We ran PBEsol ΔSCF on r2SCAN+rVV10 geometries on a Cl atom (bonded to Hf; 4.6 Å above the adsorbate-free surface's top heavy atom) of intact adsorbed HfCl4 on low quartz SiO2(10-10) with 7.6 vicinal hydroxyls per nm² (adsorbed at an areal density of 0.76/nm²) (remark: its lab check passed, but had no case like this) and found that its Cl 2p3/2 binding energy (referenced to the vacuum level of the adsorbate-free surface, calibrated to one measured line) is 204.55 eV.

When a Cl atom (bonded to Al, and to Zr of the surface) of intact adsorbed AlMe2Cl on bare (-111) surface of monoclinic ZrO2 (adsorbed at an areal density of 0.75/nm²) is calculated with HSE06 ΔSCF on r2SCAN+rVV10 geometries (remark: its lab check passed, but had no case like this), the Cl 2p3/2 binding energy (referenced to the vacuum level of the adsorbate-free surface, calibrated to one measured line) is 204.09 eV.

When a Cl atom (in Cl5Si2; bonded to Si; Cl-Si 2.04 Å; one of 2 alike) of the adsorbed product of the step O-H* + Si2Cl6 → O-Si(SiCl3)Cl2* + HCl (SiCl3 = trichlorosilyl) on OH-terminated m-HfO2(001) (7.6 bridging OH nm⁻²) (adsorbed at an areal density of 0.95/nm²) is calculated with HSE06 ΔSCF on r2SCAN+rVV10 geometries (remark: its lab check passed, but had no case like this; the product may have lower forms), the Cl 2p3/2 binding energy (referenced to the vacuum level of the adsorbate-free surface, calibrated to one measured line) is 204.59 eV.

We ran PBEsol ΔSCF on r2SCAN+rVV10 geometries on a Cl atom (in Cl4Mo; bonded to Mo) of reacted MoCl5 (split into Cl4Mo (on Ir and O) and Cl (on Ir)) on Ir(111)-(2×2) with 0.25 ML of O in fcc sites (adsorbed at an areal density of 0.98/nm²) (remark: its lab check passed, but had no case like this; other products may be lower) and found that its Cl 2p3/2 binding energy (referenced to the Fermi level, calibrated to one measured line) is 197.51 eV.

We ran r2SCAN ΔSCF on r2SCAN+rVV10 geometries on a Cl atom (in Cl3OW; bonded to W, and to 2 Co of the surface) of reacted WOCl4 (split into Cl3OW (on Co) and Cl (on Co)) on clean Co(0001) (adsorbed at an areal density of 1.19/nm²) (remark: its lab check passed, but had no case like this; other products may be lower) and found that its Cl 2p3/2 binding energy (referenced to the Fermi level, calibrated to one measured line) is 198.81 eV.

We ran PBEsol ΔSCF on r2SCAN+rVV10 geometries on a Cl atom (in Cl5Si2; bonded to Si; Cl-Si 2.07 Å; one of 4 alike) of reacted Si2Cl6 (split into Cl5Si2 (on Ge) and Cl (on Si)) on bare Si0.5Ge0.5(100) in the p(2×2) buckled-dimer reconstruction (adsorbed at an areal density of 0.82/nm²) (remark: its lab check passed, but had no case like this; one random arrangement of the alloy; other products may be lower) and found that its Cl 2p3/2 binding energy (referenced to the vacuum level of the adsorbate-free surface, calibrated to one measured line) is 204.60 eV.

We ran r2SCAN ΔSCF on r2SCAN+rVV10 geometries on a surface Cl atom (bonded to Si of the adsorbate; 1.7 Å above the adsorbate-free surface's top heavy atom) beside reacted SiF2 (turned into ClF2Si (with Cl from the slab, on Si)) on 2×1-reconstructed Si(100) slab with both atoms of every dimer singly Cl-terminated (adsorbed at an areal density of 0.85/nm²) (remark: its lab check passed, but had no case like this; other products may be lower) and found that its Cl 2p3/2 binding energy (referenced to the vacuum level of the adsorbate-free surface, calibrated to one measured line) is 205.33 eV.

We ran RPBE ΔSCF on r2SCAN+rVV10 geometries on a Cl atom (bonded to 3 W of the surface; one of 3 alike) of reacted NbCl5 (split into Cl2Nb (on W) and 3 × Cl (on W)) on clean W(110) (adsorbed at an areal density of 0.88/nm²) (remark: its lab check passed, but had no case like this; other products may be lower) and found that its Cl 2p3/2 binding energy (referenced to the Fermi level, calibrated to one measured line) is 199.50 eV.